{"compound": "third intermediate in the aqueous cleavage of the Si-O bond of SiF3-OSi(OH)3 (a cluster model of SiO2) by HF with H3O⁺", "system": "3 further explicit waters, etchant at 1 mol/L, its parts already together, associative path; at this point: adduct", "method": "B3LYP-D4/C-PCM", "distance between the central Si and the leaving O [Å]": 1.918}